Simulation summary

With r²SCAN, we obtain for Y5TeSe5 [C2/m, no. 12] an average volume per atom of 27.0 Å3/atom.
With SCAN+rVV10, we obtain for chlorine incorporated on the tellurium sublattice (Cl_Te) in zinc-blende mercury telluride (1 in 16) (remark: doubtful) a ΔE_sub of -0.38 eV.
Calculations on Mn2CuAs2O8 [P-1, no. 2] with PET-OMat-S (machine-learned potential) yield a bulk modulus B_0 of 57 GPa.
Calculations on the (100) face of Cu8Al3 [C2/m, no. 12] (11.9 Å film) with r²SCAN yield a D(E) averaged from about 0.2 eV below to about 0.2 eV above E_F of 0.359 states/eV per atom.
Calculations on PbSnPo2 [R-3m, no. 166] with BEEF-vdW (remark: doubtful: it includes the strain energy of another functional's geometry) yield an enthalpy of formation of -0.21 eV atom⁻¹.
Calculations on the (10-11) face of Sc3Zr2N4 [R-3m, no. 166] (11.0 Å film) with LDA (remark: doubtful: it includes the strain energy of another functional's geometry) yield a surface energy of 2.96 J m-2.
Calculations on cadmium incorporated on the silver sublattice (Cd_Ag) (next to 12 Ag) in Ag3Cu2 [P4/mmm, no. 123] (1 in 24) with vdW-DF2 (remark: doubtful: it includes the strain energy of another functional's geometry) yield a ΔE_sub of -0.07 eV.
With r²SCAN, we obtain for AuCuF6 [P2_1/c, no. 14] an average volume per atom of 14.2 Å3/atom.
Calculations on Nb4MnFe5Al2 [Amm2, no. 38] with r²SCAN yield a D(E) averaged from about 0.4 eV below to about 0.4 eV above E_F of 0.710 states/eV per atom, a spin polarisation near the Fermi level of 40.16 %, a modulus of rigidity (Hill average) of 110.3 GPa, a polycrystalline Young's modulus (Hill) of 274.8 GPa, a maximum local spin moment of 2.167 Bohr magnetons and an alloy formation enthalpy from the P63/mmc parent compounds Nb2Mn3Al and Nb2Fe3Al of -13.26 meV atom⁻¹.
Calculations on a neutral bromine antisite on the chlorine site (Br_Cl) in a sheet of ZrBrCl (36-atom cell) with r²SCAN yield an IP of 4.62 eV.
Calculations on the (100) face of PtCu3Zn [C2/m, no. 12] (8.2 Å film) with HSE06 yield a calculated E_g of 0.00 eV.
With HSEsol, we obtain for the (100) surface of Sc2Se2Te [Immm] (3.9 Å film) an E_vac − E_CBM of 3.94 eV.
Calculations on a (11-20) slab of Mn3N (about 8 Å thick, with Re for the outermost Mn) with HSE06 yield a D(E) averaged from about 0.2 eV below to about 0.2 eV above E_F of 0.607 states/eV per atom.
With r²SCAN, we obtain for the (11-20) face of ordered Ca2NBr0.5I0.5 [R-3m, no. 166] (7.4 Å film) an IP of 3.35 eV.
With rSCAN, we obtain for bcc gold a D(E) averaged from about 0.4 eV below to about 0.4 eV above E_F of 0.268 states/eV per atom.
With r²SCAN, we obtain for the (0001) face of Mg3YSc3 [P6_3/m, no. 176] (13.1 Å film) an avg. NN distance r_NN of 3.193 angstrom, a slab thickness between the outermost nuclei of 10.77 angstrom and a shortest interatomic distance of 3.150 angstrom.
With r²SCAN, we obtain for the (11-20) face of CoPdNi2 [R3m, no. 160] (3.8 Å film) a net magnetization of 1.02 Bohr magnetons per atom.
Calculations on tantalum disilicide [P3_212, no. 153] with r²SCAN yield a D(E) averaged from about 0.4 eV below to about 0.4 eV above E_F of 0.284 states/eV per atom.
Calculations on gallium incorporated on the germanium sublattice (Ga_Ge) in spinel GeCu2O4 (1 in 4) with PBE0 (remark: doubtful: the run may have ended in a false, metastable or unconverged electronic or spin state) yield a calculated gap between the highest occupied and lowest unoccupied levels of 0.000 eV, a net spin magnetic moment per cell of 0.000 Bohr magnetons and a maximum local spin moment of 0.716 Bohr magnetons.
With DD-PBE0, we obtain for ordered Al0.5Ga0.5SF [Pm, no. 6] a calculated E_g of 6.07 eV.
With HSE06, we obtain for sulfur incorporated on the antimony sublattice (S_Sb) (8-fold site) in BaSnZnSb2 [Cc, no. 9] (1 in 12) a ΔE_sub of -0.45 eV.
Calculations on a neutral Li vacancy (site 2 of 2) in Rb2Li2ZrTe4 [C2] (36-atom cell, from the pure elements) with PET-OMat-S (machine-learned potential) yield an E_f of 2.05 eV.
With MS1, we obtain for Zr3N2 [R-3c, no. 167] a D(E) averaged from about 0.4 eV below to about 0.4 eV above E_F of 0.474 states/eV per atom.
Calculations on Ag2SnSSe2 [Cmc2_1, no. 36] with PBEsol yield an average volume per atom of 25.7 Å3/atom.
Calculations on Nb5W3 [Cmmm, no. 65] with rVV10 yield a calculated E_g of 0.00 eV.
With HSE06, we obtain for the (100) face of KMnTe2 [I-4m2, no. 119] (6.4 Å film) a calculated E_g of 0.00 eV.
With r2SCAN+rVV10, we obtain for iron incorporated on the cobalt sublattice (Fe_Co) (site 1 of 2) in Mn2IrCo2NiGa2 [P-4m2, no. 115] (1 in 8) a D(E) averaged from about 0.4 eV below to about 0.4 eV above E_F of 0.413 states/eV per atom, a spin polarisation near the Fermi level of 23.45 %, a net spin magnetic moment per cell of 39.65 Bohr magnetons and a maximum local spin moment of 3.440 Bohr magnetons.
Calculations on ordered Ca3Sn0.5Si0.5O [Fm-3m, no. 225] with PBEsol+D3(BJ) (remark: doubtful: it includes the strain energy of another functional's geometry) yield an enthalpy of formation of -1.70 eV atom⁻¹.
Calculations on the (11-20) face of MAX-phase V2GaC (5.8 Å film) with PBEsol yield a D(E) averaged from about 0.2 eV below to about 0.2 eV above E_F of 0.612 states/eV per atom.
Calculations on the (110) surface of RhPt2Al3 [P4/mmm] (4.1 Å film) with PBEsol yield a surface energy of 1.81 J m-2.
With HSE06, we obtain for a neutral gallium vacancy (V_Ga) (site 1 of 3) in Ga3Al3P5Sb [P3m1, no. 156] (36-atom cell) a calculated gap between the highest occupied and lowest unoccupied levels of 0.000 eV.
Calculations on CdZn2HgS3Se [P1] with Stillinger-Weber (force field) yield a modulus of rigidity (Hill average) of 29.58 GPa, a polycrystalline Young's modulus (Hill) of 77.96 GPa, a max. Γ phonon freq. (computed cell) of 433.2 cm⁻¹, an alloy formation enthalpy from the Cm parent compounds CdZn3S3Se and CdHg3S3Se of 9.650 meV atom⁻¹, a polycrystalline Poisson's ratio ν (Hill average) of 0.318 and a longitudinal sound velocity v_l (polycrystalline) of 4.451 km s⁻¹.